Computed values

According to DD-PBE0 on HSE06 geometries, V_{Si}–N_{C} in 3C-SiC [F-43m] (3C polytype, -1 charge state, S = 1, approximately C_3v symmetry) has a spin population summed over all C atoms of 1.89 electrons, a spin population summed over all N atoms of 0.00 electrons and a spin population summed over all Si atoms of 0.10 electrons.
At the DD-PBE0 on HSE06 geometries level, C on Si's site next to S on O's site in alpha-quartz SiO2 [P3221] (charge +1, spin 1/2, about C1 symmetry) shows a spin population summed over all C atoms of 0.00 electrons, a spin population summed over all O atoms of 0.10 electrons, a spin population summed over all S atoms of 0.89 electrons and a spin population summed over all Si atoms of 0.01 electrons.